- diffusion of the Ti self-interstitial along the (011) twin boundary in C54 TiSi2, axis convention a < b < c (shortest to longest): DFT (r2SCAN) (remark: not checked against measurements) segregation energy relative to the same defect in bulk TiSi2 (negative = favourable) -1.36 eV